| Crystal | Case | Method | Calculated bandgap [eV] | expt. |
|---|---|---|---|---|
| B1 BrLi | on the r2SCAN structure | QSGW | 8.65 | band gap = 7.6 eV (rock salt, mostly low-temperature values) |